Computed values

* Mg3Pt2Cu (space group Cmmm): PET-OMat-S (machine-learned potential) polycrystalline shear modulus in the Voigt-Reuss-Hill approximation 24.70 GPa, Hill-averaged Young's modulus 68.41 GPa, Poisson's ratio (Voigt–Reuss–Hill average) 0.385, longitudinal wave velocity of the polycrystalline aggregate 3.786 km/s, polycrystalline shear wave velocity 1.638 km/s, Debye temperature from elastic wave velocities 219.4 K
* ordered CdS0.4Te0.6 (space group Imm2): PET-OMat-S+D3(BJ) (machine-learned potential) polycrystalline shear modulus in the Voigt-Reuss-Hill approximation 13.68 GPa, Hill-averaged Young's modulus 37.28 GPa, Poisson's ratio (Voigt–Reuss–Hill average) 0.363, longitudinal wave velocity of the polycrystalline aggregate 3.399 km/s, polycrystalline shear wave velocity 1.577 km/s, Debye temperature from elastic wave velocities 169.3 K
* KLaTe2 (space group R-3m): PET-OMAD-S (machine-learned potential) polycrystalline shear modulus in the Voigt-Reuss-Hill approximation 10.63 GPa, Hill-averaged Young's modulus 27.95 GPa, Poisson's ratio (Voigt–Reuss–Hill average) 0.315, longitudinal wave velocity of the polycrystalline aggregate 2.871 km/s, polycrystalline shear wave velocity 1.493 km/s, Debye temperature from elastic wave velocities 148.3 K
* ordered Cd0.25Hg0.75Se0.25S0.5Te0.25 (space group Cm): Stillinger-Weber (force field) polycrystalline shear modulus in the Voigt-Reuss-Hill approximation 22.22 GPa, Hill-averaged Young's modulus 58.83 GPa, maximum zone-centre vibrational frequency of the computational cell 342.4 1/cm, ΔE_mix vs. R3m CdHg3Se3Te and R3m CdHg3S3Te 1.262 meV/atom, Poisson's ratio (Voigt–Reuss–Hill average) 0.324, longitudinal wave velocity of the polycrystalline aggregate 3.405 km/s
* Mn6Al2GaSi3 (space group Immm): MACE-MPA-0 (machine-learned potential) polycrystalline shear modulus in the Voigt-Reuss-Hill approximation 61.25 GPa, Hill-averaged Young's modulus 157.1 GPa, maximum zone-centre vibrational frequency of the computational cell 294.6 1/cm, Poisson's ratio (Voigt–Reuss–Hill average) 0.282, longitudinal wave velocity of the polycrystalline aggregate 5.810 km/s, polycrystalline shear wave velocity 3.201 km/s
* BaPdO3 (space group C2/m): MACE-MPA-0 (machine-learned potential) polycrystalline shear modulus in the Voigt-Reuss-Hill approximation 25.79 GPa, Hill-averaged Young's modulus 68.24 GPa, Poisson's ratio (Voigt–Reuss–Hill average) 0.323, longitudinal wave velocity of the polycrystalline aggregate 3.990 km/s, polycrystalline shear wave velocity 2.041 km/s, Debye temperature from elastic wave velocities 272.1 K
* Ca2PdPtN2 (space group Pmmm): SevenNet-l3i5 (machine-learned potential) polycrystalline shear modulus in the Voigt-Reuss-Hill approximation 37.93 GPa, Hill-averaged Young's modulus 99.19 GPa, Poisson's ratio (Voigt–Reuss–Hill average) 0.308, longitudinal wave velocity of the polycrystalline aggregate 4.497 km/s, polycrystalline shear wave velocity 2.371 km/s, Debye temperature from elastic wave velocities 308.1 K
* Sr2Pd (space group I4/mmm): SevenNet-l3i5 (machine-learned potential) polycrystalline shear modulus in the Voigt-Reuss-Hill approximation 11.47 GPa, Hill-averaged Young's modulus 30.25 GPa, C11 50.20 GPa, C12 12.52 GPa, C13 16.69 GPa, C33 59.25 GPa
* Ti4BN3 (space group Pm-3m): PET-OMAD-S (machine-learned potential) polycrystalline shear modulus in the Voigt-Reuss-Hill approximation 166.9 GPa, Hill-averaged Young's modulus 408.2 GPa, C11 520.7 GPa, C12 107.9 GPa, C44 144.8 GPa, Poisson's ratio (Voigt–Reuss–Hill average) 0.223
* HfTiBS (space group R3m): MACE-MPA-0 (machine-learned potential) polycrystalline shear modulus in the Voigt-Reuss-Hill approximation 88.45 GPa, Hill-averaged Young's modulus 220.7 GPa, C11 259.8 GPa, C12 84.80 GPa, C13 86.09 GPa, C33 278.0 GPa
* HfTeH2 (space group Pmn2_1): HSE06 hybrid DFT polycrystalline shear modulus in the Voigt-Reuss-Hill approximation 57.88 GPa, Hill-averaged Young's modulus 143.2 GPa, Poisson's ratio (Voigt–Reuss–Hill average) 0.237, longitudinal wave velocity of the polycrystalline aggregate 4.243 km/s, polycrystalline shear wave velocity 2.490 km/s, Debye temperature from elastic wave velocities 343.4 K
* ZnHgS2 (space group I-42d): PET-MAD-S 1.6 (machine-learned potential) polycrystalline shear modulus in the Voigt-Reuss-Hill approximation 21.40 GPa, Hill-averaged Young's modulus 57.76 GPa, C11 82.02 GPa, C12 56.75 GPa, C13 55.42 GPa, C33 77.28 GPa